First-principles data

Q: What does r²SCAN+rVV10 give for the ligand transfer F* + BBr3 → Br* + BFBr2, which hands Br to a top In atom (originally bonded to 6 F) on (01-12)-oriented InF3 surface (1.17 nm^2 surface supercell)?
A: The length of the newly formed Br-In bond in the product is 2.69 Å.